First-principles data

Calculations on an ultrathin sheet of InSe2 in C2/m, #12 (1 layer) with HSE06+D3 yield a cleavage energy E_cl of 0.23 J m-2. Calculations on V_Pt^{×} in Pt2PdAu9 in P4/mmm, #123 (24-atom cell) with r2SCAN yield a mean density of states in a window of roughly ±0.4 eV centred on E_F of 0.344 states/eV per atom.